## 4H-SiC, initial space group P63mc, form 2
optB88-vdW results
remark: doubtful: it includes the strain energy of another functional's geometry
energy of formation: -0.30 eV/atom
measured: formation enthalpy -66.6 kJ/mol (4H)

## YHfIr2 (P4/mmm)
DFT (LDA) results
volume: 17.8 Å³/atom